Computed values

amorphous InGaZnO4 of low density (5.53 g/cm³), Zn atom (neighbours O at 1.93, 2.02 and 2.06 Å; H at 1.82 Å; nearest metal Ga at 3.10 Å; 1.82 Å from the defect) at an O vacancy holding one H (charge +1; as H on metal; the missing O was bonded to 1 In, 1 Ga and 1 Zn; nearest metals Zn at 1.9 Å, In at 2.1 Å, Ga at 2.7 Å, Zn at 3.4 Å and Zn at 3.4 Å) by LAK ΔSCF on r²SCAN geometries (remark: not checked against measurements; a learned potential made the glass; includes a lasting rearrangement of the glass; without the cell's charged background, about 0.2 eV higher per unit of positive charge) -> core-level Zn 2p binding-energy shift (relative to its element's mean in the defect-free film) 0.75 eV